Simulation summary

| crystal | symmetry | case | theory | result |
|---|---|---|---|---|
| HfZrVS6 | No. 146 | isolated sheet, 2 layers | r²SCAN+D3(BJ) | average nearest-neighbor distance ⟨d_NN⟩ 2.437 angstrom; vertical height h between the lowest and highest atoms 8.620 angstrom; average layer spacing d_avg 5.765 angstrom |
| Sc13WSi14 | No. 5 | - | DFT-PBEsol | electronic DOS in a window of about ±0.4 eV centered on the Fermi energy 0.518 states/eV per atom |